{"formula": "amorphous SiO2 surface with an OH density of 4.1 nm⁻²", "case": "reaction O-H* + MoOCl4 → O-MoOCl3* + HCl at a full inhibitor layer of trimethoxy(propyl)silane (bound by Si(nPr)(OMe)3 + H* → SiC5H13O2* + CH4O; 2.8 per nm²), less one molecule per cell,, lateral cell area 1.45 nm², under 10 Pa of gas", "xc": "transition-state theory on HSE06-D3(BJ)//r²SCAN+rVV10", "remark": "not checked against measurements; one patch of a glass that a learned potential made; the slab has a lower form; with estimated vibrations", "Arrhenius activation energy at 400 °C, relative to the adsorbed state [eV]": 0.72, "base-10 logarithm of the unimolecular rate constant from the adsorbed state in s⁻¹ at 400 °C": 6.4, "common logarithm of the rate coefficient for the reverse process (per second) at 400 °C": 9.5, "Arrhenius activation energy for desorption of the gaseous product at 400 °C [eV]": 0.55, "log10 of the desorption rate constant of the gaseous product in s⁻¹ at 400 °C": 11.6, "log10 of the reaction probability at 400 °C": -3.1}
{"formula": "β-Si3N4(0001) with 6.0 OH and 6.0 NH per nm²", "case": "reaction O-H* + MoO2Cl2 → O-MoO2Cl* + HCl at a full inhibitor layer of bis(dimethylamino)dimethylsilane (bound by SiMe2(NMe2)2 + H* → SiC4H12N* + C2H7N; 2.0 per nm²), less one molecule per cell,, 1.50 nm² cell, gas at 10 Pa", "xc": "transition-state theory on optB88-vdW//r²SCAN+rVV10", "remark": "not checked against measurements; the slab has a lower form; with estimated vibrations", "Arrhenius activation energy at 400 °C, relative to the adsorbed state [eV]": 0.99, "base-10 logarithm of the unimolecular rate constant from the adsorbed state in s⁻¹ at 400 °C": 5.8, "common logarithm of the rate coefficient for the reverse process (per second) at 400 °C": 7.2, "Arrhenius activation energy for desorption of the gaseous product at 400 °C [eV]": 0.54, "log10 of the desorption rate constant of the gaseous product in s⁻¹ at 400 °C": 10.8, "log10 of the reaction probability at 400 °C": -4.0}
{"formula": "bare ruthenium(0001)", "case": "reaction RuCpEt(CO)2 → Ru(C5H5)Et(CO)* + CO* (RuCpEt(CO)2 = dicarbonyl(cyclopentadienyl)(ethyl)ruthenium) at a full inhibitor layer of bis(dimethylamino)dimethylsilane (bound by SiMe2(NMe2)2 → SiC6H17N2* + ½ H2; 1.9 per nm²), less one molecule per cell,, lateral cell area 1.57 nm², under 10 Pa of gas", "xc": "transition-state theory on rev-vdW-DF2//r²SCAN+rVV10", "remark": "not checked against measurements; an unconfirmed saddle; with estimated vibrations", "Arrhenius activation energy at 250 °C, relative to the adsorbed state [eV]": 0.07, "base-10 logarithm of the unimolecular rate constant from the adsorbed state in s⁻¹ at 250 °C": 12.4, "common logarithm of the rate coefficient for the reverse process (per second) at 250 °C": 4.6, "log10 of the reaction probability at 250 °C": 0.0}